Computed values

| Crystal | System | Theory | Remark | Surface density of contacts between the film's N and the electrode's Al [per nm²] | Smallest interatomic separation between film-side N and electrode-side Al [angstrom] | Mean contact distance between the film's nitrogen and the electrode's aluminum atoms [angstrom] | Surface density of atomic contacts between the film's aluminum and the electrode's aluminum [per nm²] | Shortest contact length between film Al and electrode Al atoms [angstrom] | Mean interfacial contact distance d(Al–Al) between film and electrode [angstrom] |
|---|---|---|---|---|---|---|---|---|---|
| a shorted capacitor of wurtzite Al0.67Sc0.33N (0001) between Ti-ended TiN(111) electrodes | 8 cation planes thick, ordered alloy with zigzag chains of the rarer cation, rock-salt TiN strained to fit the film, single domain, with Al in place of the metal of the electrode's first plane at its top interface, polarized away from the top interface, at the interface that the polarization points away from | r²SCAN+rVV10 | not checked against measurements; the electrode is strained by up to 5.6%; an interface reacted | 32.6 | 1.93 | 2.01 | 14.5 | 2.39 | 2.73 |